First-principles data

Formula & System & Method & Remark & Result \\
\hline
SiMe3(NHSiMe3) adsorbed on hydroxylated bixbyite In2O3(111), with 3.4 bridging OH per nm² & non-dissociative adsorption, θ = 0.56 nm⁻² & r2SCAN+rVV10 & not checked against measurements & Ead (negative values indicate attraction to the surface) -1.02 eV \\
acetylacetone (enol) adsorbed on bare tetragonal SrTiO3(001), SrO-ended & non-dissociative adsorption, θ = 0.83 nm⁻² & HSE06-D3//r2SCAN+rVV10 & the real surface's reconstruction is left out; at best metastable, as a reacted form is lower in r2SCAN+rVV10; a bond of the surface opens & Ead (negative values indicate attraction to the surface) -2.16 eV \\
O3 adsorbed on hydroxylated monoclinic ZrO2(-111), with 2.3 terminal OH, 2.3 bridging OH and 2.3 H2O per nm² & coverage 0.75 per nm², intact & HSE06-D3//r2SCAN+rVV10 & not checked against measurements & Ead (negative values indicate attraction to the surface) -0.39 eV \\
CH3CH2SH on clean Ag(111) & non-dissociative adsorption, θ = 0.87 nm⁻² & r2SCAN+rVV10 & this method missed its lab check & Ead (negative values indicate attraction to the surface) -0.72 eV \\
Rh(CH2CHCH2)3 adsorbed on CO-precovered Rh(111) with 7.6 CO per nm² & lateral cell area: 1.57 nm² & rev-vdW-DF2 & this method missed its lab check on clean surfaces; an adsorbed state may be short-lived & adsorption energy, with more negative values meaning stronger binding -1.99 eV \\
O2 on an amorphous Ta2O5 film surface with [OH] = 4.7 nm⁻² & non-dissociative adsorption, θ = 0.79 nm⁻² & RPBE-D3//r2SCAN+rVV10 & not checked against measurements; one small patch, and a learned potential made the glass; the surface is metastable, as it has a lower form & Ead (negative values indicate attraction to the surface) -0.16 eV \\
Cl2 adsorbed on hydroxylated monoclinic HfO2(001), with 7.6 bridging OH per nm² & coverage 0.95 per nm², intact & r2SCAN+rVV10 & not checked against measurements & Ead (negative values indicate attraction to the surface) -0.62 eV \\
AlCl3 adsorbed on Al/Ni-terminated NiAl(110) precovered with 1.2 iPr-dad per nm² & 1.64 nm² cell, iPr-dad: 1,4-diisopropyl-1,4-diazabutadiene & optB88-vdW//rev-vdW-DF2 & the same calculation in rev-vdW-DF2 missed its lab check on clean surfaces & adsorption energy, with more negative values meaning stronger binding -2.21 eV \\
aniline adsorbed on GaN(0001), with three Cl for every four top Ga atoms & non-dissociative adsorption, θ = 0.95 nm⁻² & ωB97M-V//r2SCAN+rVV10 & not checked against measurements; the slab has an unscreened polarization field; a bond of the surface opens & Ead (negative values indicate attraction to the surface) -0.85 eV \\
Al(C2H5)3 adsorbate on Al/Cu-terminated η2-CuAl(001) slab (axes b < c < a) & - & optB88-vdW//rev-vdW-DF2 & the same calculation in rev-vdW-DF2 missed its lab check; some starts fell apart, so it may be short-lived & adsorption energy, with more negative values meaning stronger binding -1.55 eV; E_form (ref. Al(s), CH4(g), H2(g)) 2.64 eV \\
RuO4 adsorbed on fluorinated bixbyite Y2O3(111), with 3.1 bridging F per nm² & coverage 0.52 per nm², intact & ωB97M-V//r2SCAN+rVV10 & not checked against measurements & Ead (negative values indicate attraction to the surface) -1.02 eV \\
CH3CH(CH3)OH adsorbate on the Ir(111) slab with a pre-existing adlayer of 1.9 Cp rings/nm² & lateral cell area: 1.61 nm² & RPBE//rev-vdW-DF2 & the same calculation in rev-vdW-DF2 missed its lab check on clean surfaces; the layer has a lower arrangement that the search missed & adsorption energy, with more negative values meaning stronger binding 0.37 eV \\